Simulation summary

monoclinic Zr8MnNi [C2/m], superlattice with a 2 + 2 repeat; BEEF-vdW; theoretical band gap 0.00 eV